Computed values

AM05 predicts that Mg4NbS3O2 (Cm) has a N(E) within ~0.4 eV of EF of 0.428 states/eV per atom.
GGA-PBEsol gives CoIr7 (Fm-3m) a N(E) within ~0.2 eV of EF of 1.194 states/eV per atom, a near-EF spin polarization of 16.45 % and a maximum local spin moment of 1.525 μ_B.
SevenNet-l3i5 (machine-learned potential) gives NaRuF6 (R-3) (remark: doubtful: it relaxed to a cell whose proportions differ from the given one's by over 8%) an atomic volume of 17.1 Å3/atom.
r2SCAN meta-GGA predicts that Hf4GaPC2 (P-6m2) has a min. optical phonon freq. at Γ (imag. as negative) of 69.86 cm-1.
MACE-MPA-0 (machine-learned potential) predicts that Ni2GaGe (P6_3/mmc) has a min. optical phonon freq. at Γ (imag. as negative) of 28.16 cm-1.
GGA-PBEsol gives Ca3Cd2 (Immm) a longitudinal acoustic velocity (polycrystalline average) of 3.494 km/s, a polycrystalline transverse sound velocity of 1.813 km/s and an elastic Debye temperature θD of 193.4 K.
r2SCAN meta-GGA gives Cd2Zr3O8 (C2/m) (uniaxial [001] strain of -1.6%) a static k value of 18.0.
r2SCAN meta-GGA gives LiCu3 (Pm-3m) a N(E) within ~0.4 eV of EF of 0.287 states/eV per atom.
TASK gives Cs2ZnF4 (I4/mmm) (remark: doubtful) a hole conductivity effective mass (directional harmonic mean) of 4.815 m_0.
GGA-PBEsol predicts that In3GaP3As (Amm2) ((001)-plane biaxial strain: +3%) has a min. optical phonon freq. at Γ (imag. as negative) of 50.59 cm-1.
GGA-PBEsol gives half-Heusler TiIrAs (F-43m) ((001)-plane biaxial strain: +1%) a strain energy per atom of 2.182 meV per atom and an avg. in-plane stress (+ = tension) of 2.114 GPa.
GGA-PBEsol gives perovskite potassium magnesium fluoride (remark: doubtful) a hole conductivity effective mass (directional harmonic mean) of 2.460 m_0.